Simulation summary

Bi2Sr4S (space group Cmce) was studied in r2SCAN+rVV10, where its formation energy equals -1.45 eV/atom.
Within DFT (r2SCAN), NiCe2LiS5 (space group Cmc2_1) is found to have a formation energy of -1.68 eV/atom.
Within DFT (r2SCAN), SrMnPF (space group P4/nmm) is found to have a formation energy of -2.26 eV/atom.
Within r2SCAN+rVV10, CuAsTe2 (space group Pnma) is found to have a formation energy of 0.00 eV/atom.
Within DFT (r2SCAN), MgHfNiRh (space group F-43m) is found to have a formation energy of -0.57 eV/atom.
Within r2SCAN+U+rVV10, Co2PuCl8 (space group P-1) is found to have a formation energy of -1.47 eV/atom.
In5ScY4 (space group P4/mmm) was studied in DFT (r2SCAN), where its formation energy equals -0.58 eV/atom.
Within DFT (r2SCAN), Al5PtRhCa (space group Imm2) is found to have a formation energy of -0.79 eV/atom.